DFT results

| Compound | Space group | System | Functional | Average nearest-neighbor outward relaxation at the defect site [Å] | Largest displacement of a host atom [Å] |
|---|---|---|---|---|---|
| Al7P2As5 | Imm2 | neutral P vacancy, 28-atom cell | HSE06 | -0.158 | 0.484 |